Computed values

Compound & Space group & Case & Method & Result \\
\hline
monoclinic Ag₂CO₃ (silver(I) carbonate) & P2₁/m, #11 & Sb_Ag, 1 of 12 replaced & DFT (PBEsol) & lattice parameter along the a axis 3.355 Å; b lattice parameter 9.607 Å; lattice parameter c 5.457 Å; average distance from the dopant site to its 3 nearest neighbors 2.297 Å; lattice volume change on a per-atom basis 12.63 % \\
monoclinic Cd₂CaCs₂S₄ & C2/m, #12 & (010) surface plane, film 8.4 angstroms in thickness & DFT (r2SCAN) & surface formation energy 0.54 J/m2 \\
monoclinic Sn₄CaO₉ & C2, #5 & - & hybrid DFT (HSE06) & calculated bandgap 3.57 eV \\
tetragonal Ni₂PtCo₃ & I4₁/amd, #141 & (001) surface plane, film 10.5 angstroms in thickness & DFT (r2SCAN) & magnetic moment per atom 1.30 μ_B/atom \\